{"compound": "Rb₂KHg₃Bi₂", "space_group": "R3̄m", "system": "cell parameters taken from Rb₂KAu₃Bi₂", "method": "PBEsol", "calculated band gap [eV]": 0.0}
{"compound": "L12 TiPd₃", "method": "HSEsol", "calculated band gap [eV]": 0.0}
{"compound": "Pb₂Hg₂Se₃Te", "space_group": "P3m1", "method": "WC", "remark": "doubtful: so small a gap may close between the k-points", "calculated band gap [eV]": 0.1}
{"compound": "CdPb₄S₄Se", "space_group": "R3m", "system": "under uniaxial strain of +1.5% in the [112̄0] direction", "method": "HSE06", "calculated band gap [eV]": 1.0}